DFT results

- O2 on the (111) face of rhodium with 3/8 of a monolayer of O adatoms at sites away from the pair: the mean of r2SCAN and BEEF-vdW O2 dissociation activation energy E_a 0.00 eV, O2 dissociative chemisorption energy -2.21 eV, work function before O2 adsorption 6.16 eV
- O on Fe(110) under +0.5% strain: HSE06 (our DFT code, free layers: 2, layers: 6) E_ad of O at 1/4 ML coverage -3.82 eV, ΔWF at 1/4 ML coverage 0.36 eV
- Al migrating via a 137° Si⁴⁺-O-Si⁴⁺ linkage (across linkage 27) in model B of the amorphous SiO2 network: HSE06 (VASP, on relaxed structures, arrangements: 3) net energy change on hopping -0.01 eV
- P_Si at the a-Ti0.50Si0.50/Si contact (plane 3, site 1, 4 Si neighbours, sample 14): HSE06 (VASP, unrelaxed, k points: 2) impurity segregation energy from the bulk -0.16 eV, ΔSBH for electrons -0.250 eV
- Σ13(320) grain boundary in Rh with S in hole 1 and P for its roomy atom and P for its tight atom: r2SCAN (our DFT code, on a learned potential's structure, mesh ang: 32) segregation energy normalised per defect -1.39 eV, grain boundary energy -0.98 J/m²
- substitutional Sb on Ge site 6 of plane 4, with 2 Ge and 2 Si nearest neighbors, in wide sample 6 of an amorphous Ti0.50(Si,Ge)0.50 contact to Si0.5Ge0.5: DFT (r2SCAN) change in volume relative to the undoped structure 7.79 Å³, residual energy (dopant removed) 0.00073 eV, unrecovered volume change after removing the dopant (magnitude) 0.17 Å³
- the insertion of SiH(SiH3) into H3Si-SiH3: CCSD(T) at the basis limit ΔE‡ for insertion 4.30 kJ mol⁻¹, reaction energy ΔE -238.48 kJ mol⁻¹, singlet–triplet splitting of the attacking species 64.17 kJ mol⁻¹
- B migration in the +1 charge state along the Si⁰-Si²⁺-O path at the Si(110)/SiO2 interface (model E, entry 30, Si-Si bond length 2.35 Å, Si-O-Si bond angle 138°): r2SCAN (CP2K, relaxed, arrangements: 3, force limit: 0.02, mesh: 1) net energy change on hopping -1.22 eV
- As-doped a-Ti0.50Si0.50/Si contact (wide sample 7, dopant on Si site 23 in the film, next to 7 Ti + 2 Si): r2SCAN (our DFT code, on VASP's structure) impurity segregation energy from the bulk -0.25 eV, ΔSBH for electrons 0.009 eV
- Ru (11-22) GB with C_i (site 1) + O_i (site 3): r2SCAN (our DFT code, on a learned potential's structure, mesh ang: 32) segregation energy normalised per defect -0.71 eV, grain boundary energy -0.16 J/m²
- a Σ3(111) grain boundary in W, second form, with its tight atom taken out: HSE06 (our DFT code, on a learned potential's structure, coarse mesh) segregation energy normalised per defect -4.81 eV
- Σ9(221) Mo grain boundary with the atom at the expanded site removed: r2SCAN (our DFT code, on a learned potential's structure, mesh ang: 45) segregation energy normalised per defect -0.571 eV, grain boundary energy 3.644 J/m²
- Cu Σ3(112) with C_i at each of GB sites 1 and 2: r2SCAN (VASP, on a learned potential's structure, cutoff ev: 450, mesh ang: 32) segregation energy normalised per defect -0.18 eV, grain boundary energy 0.3 J/m²
- O2 on 1 ML Rh/Pt(111) (clean surface): BEEF-vdW (VASP, free layers: 2, k points: 12, layers: 4) O2 dissociation activation energy E_a 0.00 eV, O2 dissociative chemisorption energy -4.33 eV, work function before O2 adsorption 5.39 eV
- oxygen chemisorbed on a one-atom-thick rhodium overlayer on ruthenium on the (0001) face of osmium at +3 percent strain: r2SCAN (our DFT code, free layers: 3, k points: 12, layers: 6) E_ad of O at 1/4 ML coverage -2.34 eV, ΔWF at 1/4 ML coverage 0.25 eV
- amorphous Ti0.50Ge0.50 contact on Ge (sample 2) with S in place of the Ge atom at site 7 in the film (adjacent to 4 Ti and 1 Ge): r2SCAN (VASP, relaxed) impurity segregation energy from the bulk -3.19 eV, ΔSBH for electrons -0.014 eV, change in volume relative to the undoped structure -1.46 Å³
- C hopping along C(for Si³⁺)-C(for O)-C(for Si⁴⁺) at a Si(111)/SiO2 interface, model A (across 40: Si-O-Si 159°): r2SCAN (VASP, relaxed, arrangements: 3) net energy change on hopping 0.000 eV
- P_Si at the a-Pt0.50Si0.50/Si contact (plane 2, site 4, 4 Si neighbours, sample 2): r2SCAN (VASP, unrelaxed) impurity segregation energy from the bulk -0.82 eV, ΔSBH for electrons -0.465 eV
- substitutional sulfur on silicon site 3 of atomic plane 1, surrounded by 2 Ti, 2 Ge and 1 Si, in wide sample 3 of an amorphous Ti0.50(Si,Ge)0.50 contact to Si0.5Ge0.5: r2SCAN (VASP, relaxed) impurity segregation energy from the bulk -2.68 eV, ΔSBH for electrons -0.023 eV, change in volume relative to the undoped structure 4.00 Å³
- B for Si in plane 2 (site 5, with 4 Si as neighbours) at a contact of amorphous Ti0.50Si0.50 on Si, wide sample 6: HSE06 + SOC impurity segregation energy from the bulk -0.98 eV, ΔSBH for electrons 0.184 eV
- O-covered Re–Pd–Re(0001) surface under a strain of -1%: r2SCAN (our DFT code, free layers: 2, k points: 12, layers: 4) E_ad of O at 1/4 ML coverage -3.59 eV, frequency of the oxygen vibration normal to the surface at 1/4 ML coverage 516 1/cm
- HF + Si2O2 ring reaction (H-terminated ring, H2Si site): CCSD(T) at the basis limit reaction barrier height ΔE‡ 0.405 eV, energy of reaction (Δ_rE) -1.700 eV
- B for Ge in plane 3 (site 2, with 4 Ge as neighbours) at a contact of amorphous Ti0.50Ge0.50 on Ge, sample 1: r2SCAN (our DFT code, on VASP's structure) impurity segregation energy from the bulk 0.05 eV, ΔSBH for electrons 0.406 eV
- the reaction of HF and H2O with F3Si-OSiF3: MP2 (Psi4) reaction barrier height ΔE‡ 0.129 eV